Calculated properties

| formula | space group | case | theory | result | experimental value |
|---|---|---|---|---|---|
| Sr2SnBi2 | Immm, #71 | - | r2SCAN+rVV10 | plasma frequency along a 3.71 eV; plasma frequency along b 5.49 eV; plasma frequency along c 1.97 eV; highest plasma frequency of any direction 5.49 eV | - |
| chromium diboride | R-3m, #166 | - | r2SCAN meta-GGA | density 5.26 g/cm³; energy above competing phases 13 meV/atom; cohesive energy 5.63 eV/atom; states at Fermi level 0.33 per eV per atom | CrB2 (P6/mmm): density = 5.2 g/cm³ (ceramic, bulk density) |
| zirconium carbosulfide MAX phase | - | - | r2SCAN meta-GGA | width of the hyperbolic range of photon energy 0.00 eV; chroma C* 7; lightness L* 73; redness a* 1; yellowness b* 7; least plasma energy over polarisations 2.45 eV | - |
| ZrSnSe4 | Imm2, #44 | temperature: 600, bands: hse06, carriers: holes, doping: 19 | r2SCAN's bands fitted to HSE06's (with spin-orbit coupling) | band gap of the bands used, in HSE06 with spin-orbit coupling 1.23 eV | - |